DFT results

Crystal  Symmetry  Case  Functional  Remark  Result  lab value
Al2O3  No. 194  -  r2SCAN  -  C33 422.9 GPa; C44 154.4 GPa; Poisson's ratio (Hill) 0.283; longitudinal acoustic velocity (polycrystalline average) 10.31 km/s; polycrystalline transverse sound velocity 5.666 km/s; ΘD (elastic) 903.5 K  Al2O3 (R-3c): Poisson's ratio = 0.26 (FP alumina fibre), transverse speed of sound = 6.25 km/s (ceramic, AD995 alumina, density 3.88 g/cm3); Al2O3 (phase not stated): longitudinal speed of sound = 10.52 km/s (approximate), Debye temperature = 1042 K (298 K, from elastic constants)
HfPo  Fm-3m  -  RPA@r²SCAN  -  total energy with respect to the NiAs structure type 429.0 meV/atom  -
Sr2Pd3CuBi4  No. 115  under uniaxial strain of -2.4% in the [100] direction  HSE06  -  theoretical bandgap energy 0.00 eV  -
BaTiP2  No. 166  -  PBEsol  -  electronic density of states near the Fermi level (within about 0.2 eV) 0.283 states/eV per atom; mean Fermi speed 5.026 10⁵ m/s; Hill shear modulus 40.16 GPa; Young's modulus (Voigt–Reuss–Hill average) 102.5 GPa; C11 118.3 GPa; C12 37.54 GPa  -
Li2BaGeS3Se  Cm  -  r2SCAN  -  harmonic average of the effective mass of holes over crystal directions 0.940 m_e  -
PbHgSe2  P4/mmm  -  PBEsol  -  enthalpy of formation -0.07 eV/atom  -
Ga5AlP2As4  No. 25  -  LDA+SOC  -  harmonic average of the effective mass of holes over crystal directions 0.139 m_e  -
BaZrF6  No. 225  -  rSCAN  -  theoretical min. direct gap 7.909 eV  -
C24H10F24N10Rh2  P-1  at 0.5 GPa  SevenNet-l3i5+D3(BJ) (machine-learned potential)  without LO-TO splitting  maximum zone-center phonon frequency (no LO-TO splitting) 3127 cm^-1  -
Mn2PdAl3  No. 123  ferromagnetic (100) sheets with alternating magnetization  r2SCAN  -  net magnetization 0.00 Bohr magnetons per atom  -
half-Heusler VCoGe  -  -  r2SCAN  -  mean atomic volume 13.6 A^3/atom  -
NbAg2  P6/mmm  -  PBEsol  -  mean atomic volume 16.7 A^3/atom  -
Cu5S4Te  I-4  -  LDA  -  electronic density of states near the Fermi level (within about 0.2 eV) 0.733 states/eV per atom  -
ScTe2  No. 71  -  r2SCAN  -  electronic density of states near the Fermi level (within about 0.2 eV) 0.301 states/eV per atom  -
SrMnSn  No. 129  external pressure of 2 GPa  r2SCAN  -  ΔV/V -4.223 %  -
Zr5WZn2  I4/mmm  on the lattice of Ti5WZn2  MS-B86bl  -  electronic density of states near the Fermi level (within about 0.2 eV) 0.802 states/eV per atom  -
Ta6Sn2As  P-62m  -  optB88-vdW  -  electronic density of states near the Fermi level (within about 0.2 eV) 0.833 states/eV per atom  -
Al3PAs2  No. 164  -  PET-OMat-S (machine-learned potential)  -  incompressibility 89 GPa  -
MgAg2SnTe4  No. 5  -  HSE06  -  theoretical bandgap energy 1.14 eV  -
NbRu2RhAl2  No. 99  -  PET-OMat-S (machine-learned potential)  -  enthalpy of formation -0.65 eV/atom  -
ZrPtGe  No. 62  -  HSE06  -  theoretical bandgap energy 0.00 eV  -
BaNiGe2  No. 63  -  PBEsol  -  incompressibility 73 GPa  -
Ga4AlInN6  No. 65  under uniaxial strain of +0.8% in the [001] direction  PBEsol  without LO-TO splitting  maximum zone-center phonon frequency (no LO-TO splitting) 674 cm^-1  -
Ti2W2C3  No. 160  -  MACE-MPA-0 (machine-learned potential)  -  Hill shear modulus 84.22 GPa; Young's modulus (Voigt–Reuss–Hill average) 227.5 GPa; C11 453.9 GPa; C12 182.8 GPa; C13 154.6 GPa; C33 403.3 GPa  -
UCuGa  No. 189  -  LDA  -  electronic density of states near the Fermi level (within about 0.2 eV) 2.032 states/eV per atom; spin polarisation in the vicinity of the Fermi level 65.84 %; maximum spin magnetic moment on a single atom 2.082 μB  -
Ti5Au7  C2/m  -  MACE-MPA-0 (machine-learned potential)  -  mean atomic volume 17.1 A^3/atom  -
Pt2FeNi  No. 44  -  HSEsol  -  net magnetization 1.26 Bohr magnetons per atom  -
Co3AuAl4  No. 156  -  r²SCAN+rVV10  -  crystal density 7.262 g/cm³; average distance from each atom to its closest neighbor 2.530 Å; lattice constant a 2.764 Å; c-axis lattice parameter 16.65 Å; mean bond length between the Au site and its 12 nearest neighbours 2.749 Å  -
HfZrFe4  No. 164  keeping the HfTiFe4 lattice  r2SCAN  -  incompressibility 184 GPa  -
TiFe3Cd2  No. 123  -  PET-OMat-S (machine-learned potential)  -  incompressibility 88 GPa  -
Fe2Al3Ga  No. 227  -  BEEF-vdW  -  enthalpy of formation -0.21 eV/atom  -
LuAgMo2O8  No. 164  external pressure of 10 GPa  PET-OMat-S (machine-learned potential)  -  mean atomic volume 14.7 A^3/atom  -